First-principles data

| Compound | Space group | Theory | B0 [GPa] |
|---|---|---|---|
| MgZn2In4Al3SnSbN12 | P1, No. 1 | r2SCAN+rVV10 | 160 |
| FeGa | Pmna | r²SCAN | 135 |